First-principles data

| crystal | space group | case | method | mean radial displacement of the defect's first coordination shell (positive outward) [Å] | largest displacement of a host atom [Å] |
|---|---|---|---|---|---|
| ZrTi₂N₃ | I4/mmm | neutral Ti on the Zr site, 30-atom supercell | DFT-r2SCAN | -0.056 | 0.061 |